First-principles data

amorphous 10:1:1 indium-gallium-zinc oxide, O atom (bonded to 4 In; to 3 In without the defect; 3.18 Å from the defect) at an O vacancy (charge 0; the missing O was bonded to 2 In and 1 Ga; nearest metals Ga at 1.5 Å, In at 1.6 Å, In at 2.3 Å, In at 3.2 Å and In at 3.5 Å) / LAK on r²SCAN geometries (remark: such values missed their lab check; a learned potential made the glass) / ¹⁷O C_Q: 2.04 MHz
amorphous 2:1:2 indium-gallium-zinc oxide, O atom (bonded to 2 In and 2 Zn; 3.92 Å from the defect) at interstitial H (charge +1; as a hydroxyl; nearest metals Zn at 2.5 Å, In at 2.6 Å, In at 2.7 Å, Zn at 2.9 Å and In at 3.1 Å) / r2SCAN (remark: such values missed their lab check; a learned potential made the glass) / ¹⁷O C_Q: 3.05 MHz / asymmetry ηQ of the quadrupole coupling tensor: 0.34
amorphous 2:1:3 indium-gallium-zinc oxide, O atom (bonded to 4 Zn; to 1 In and 3 Zn without the defect; 2.17 Å from the defect) at an O vacancy (charge +2; the missing O was bonded to 1 In and 3 Zn; nearest metals Zn at 1.9 Å, Zn at 2.1 Å, In at 2.5 Å, Zn at 2.6 Å and Zn at 3.1 Å) / HSE06 on r²SCAN geometries (remark: such values missed their lab check; a learned potential made the glass) / ¹⁷O C_Q: 3.32 MHz
amorphous 1:4:1 indium-gallium-zinc oxide, O atom (bonded to 3 Ga; 2.62 Å from the defect) at interstitial H (charge -1; as a hydroxyl; nearest metals Zn at 2.4 Å, Ga at 2.4 Å, Ga at 2.4 Å, Ga at 2.5 Å and Ga at 2.7 Å) / LAK on r²SCAN geometries (remark: such values missed their lab check; a learned potential made the glass; metals trap two of the electrons, and in HSE06 such forms are almost never as stable as charge +1; includes a lasting rearrangement of the glass) / ¹⁷O C_Q: 6.04 MHz
a-In-Zn-O (cation ratio In:Zn = 1:2), O atom (bonded to 4 Zn; 3.50 Å from the defect) at an O vacancy with one H 2.4 Å away (charge -1; as H on metal; the missing O was bonded to 2 In and 2 Zn; the metals nearest to the vacant site are In at 1.8 Å, Zn at 2.2 Å, In at 2.4 Å, Zn at 2.4 Å and Zn at 3.5 Å) / LAK on r²SCAN geometries (remark: such values missed their lab check; a learned potential made the glass; it may ionize in a larger cell; metals trap two of the electrons, and in HSE06 such forms are almost never as stable as charge +1) / ¹⁷O C_Q: 3.62 MHz
amorphous In-Zn oxide (In:Zn = 1:3), O atom (bonded to 4 Zn; 4.00 Å from the defect) at an O vacancy (charge +2; the missing O was bonded to 4 Zn; nearest metals Zn at 1.5 Å, Zn at 1.9 Å, Zn at 2.8 Å, Zn at 2.9 Å and Zn at 3.0 Å) / HSE06 on r²SCAN geometries (remark: such values missed their lab check; a learned potential made the glass; includes a lasting rearrangement of the glass) / ¹⁷O C_Q: -3.04 MHz
amorphous 1:1:2 indium-gallium-zinc oxide, O atom (bonded to 2 In and 1 Ga; 2.42 Å from the defect) at interstitial H (charge -1; as a hydroxyl; nearest metals Zn at 2.4 Å, In at 2.6 Å, In at 2.7 Å, Ga at 2.9 Å and Zn at 2.9 Å) / LAK on r²SCAN geometries (remark: such values missed their lab check; a learned potential made the glass; it may ionize in a larger cell; metals trap two of the electrons, and in HSE06 such forms are almost never as stable as charge +1; includes a lasting rearrangement of the glass) / ¹⁷O C_Q: 3.88 MHz
amorphous 1:2:1 indium-gallium-zinc oxide, O atom (bonded to 1 In, 1 Ga and 1 Zn; 3.37 Å from the defect) at an O vacancy holding one H (charge -1; as H on metal; the missing O was bonded to 1 In and 2 Zn; nearest metals Zn at 1.7 Å, Zn at 1.9 Å, In at 2.3 Å, Ga at 3.3 Å and Ga at 3.7 Å) / LAK on r²SCAN geometries (remark: such values missed their lab check; a learned potential made the glass; metals trap two of the electrons, and in HSE06 such forms are almost never as stable as charge +1) / ¹⁷O C_Q: 4.14 MHz
amorphous InGaZnO4 (cooled at 3 K/ps), O atom (bonded to 1 In and 2 Ga; 2.62 Å from the defect) at an O vacancy with one H 2.9 Å away (charge -1; as H on metal; the missing O was bonded to 3 In; the metals nearest to the vacant site are In at 1.9 Å, In at 1.9 Å, In at 2.0 Å, Zn at 2.9 Å and Ga at 3.5 Å) / r2SCAN (remark: such values missed their lab check; a learned potential made the glass; metals trap two of the electrons, and in HSE06 such forms are almost never as stable as charge +1; includes a lasting rearrangement of the glass) / ¹⁷O C_Q: 5.29 MHz / asymmetry ηQ of the quadrupole coupling tensor: 0.72
a-Ga-Zn-O (cation ratio Ga:Zn = 1:2), O atom (bonded to 4 Zn; 2.68 Å from the defect) at interstitial H (charge +1; as a hydroxyl; nearest metals Zn at 2.3 Å, Zn at 2.5 Å, Ga at 2.6 Å, Zn at 2.8 Å and Zn at 2.9 Å) / r2SCAN (remark: such values missed their lab check; a learned potential made the glass) / ¹⁷O C_Q: -1.95 MHz / asymmetry ηQ of the quadrupole coupling tensor: 0.74
amorphous Ga2O3, O atom (bonded to 4 Ga; 3.33 Å from the defect) at interstitial H (charge -1; as H on metal; nearest metals Ga at 1.6 Å, Ga at 2.8 Å, Ga at 2.9 Å, Ga at 3.0 Å and Ga at 3.2 Å) / LAK on r²SCAN geometries (remark: such values missed their lab check; a learned potential made the glass; usually not the lowest form at this charge) / ¹⁷O C_Q: 2.59 MHz
a-In-Zn-O (cation ratio In:Zn = 1:1), O atom (bonded to 4 In; 2.74 Å from the defect) at interstitial H (charge -1; as H on metal; nearest metals In at 1.9 Å, Zn at 2.0 Å, In at 2.2 Å, In at 3.0 Å and In at 3.4 Å) / HSE06 on r²SCAN geometries (remark: such values missed their lab check; a learned potential made the glass; usually not the lowest form at this charge; includes a lasting rearrangement of the glass) / ¹⁷O C_Q: 2.42 MHz
amorphous In-Ga-Zn oxide (In:Ga:Zn = 2:1:1), O atom (bonded to 3 In and 1 Ga; 3.30 Å from the defect) at an O vacancy holding two H (charge 0; as two H on metals; the missing O was bonded to 1 In, 2 Ga and 1 Zn; nearest metals Ga at 1.7 Å, Zn at 1.8 Å, In at 2.2 Å, Ga at 3.1 Å and In at 3.7 Å) / r2SCAN (remark: such values missed their lab check; a learned potential made the glass) / ¹⁷O C_Q: -3.86 MHz / asymmetry ηQ of the quadrupole coupling tensor: 0.75
a-In-Ga-O (cation ratio In:Ga = 3:1), O atom (bonded to 2 In and 1 Ga; 2.87 Å from the defect) at interstitial H (charge +1; as a hydroxyl; nearest metals In at 2.4 Å, In at 2.6 Å, Ga at 2.8 Å, In at 2.8 Å and In at 3.0 Å) / HSE06 on r²SCAN geometries (remark: such values missed their lab check; a learned potential made the glass; includes a lasting rearrangement of the glass) / ¹⁷O C_Q: -2.92 MHz
a-In-Zn-O (cation ratio In:Zn = 5:1), O atom (bonded to 4 In at 2.05 to 2.28 Å), defect-free, quenched sample 6 / r2SCAN (remark: such values missed their lab check; a learned potential made the glass) / ¹⁷O C_Q: 2.02 MHz / asymmetry ηQ of the quadrupole coupling tensor: 0.25
amorphous In-Ga oxide (In:Ga = 2:1), O atom (bonded to 2 In and 1 Ga; 2.65 Å from the defect) at interstitial H (charge -1; as H on metal; nearest metals Ga at 1.5 Å, In at 2.5 Å, Ga at 2.6 Å, Ga at 3.1 Å and In at 3.4 Å) / LAK on r²SCAN geometries (remark: such values missed their lab check; a learned potential made the glass; usually not the lowest form at this charge; includes a lasting rearrangement of the glass) / ¹⁷O C_Q: 4.96 MHz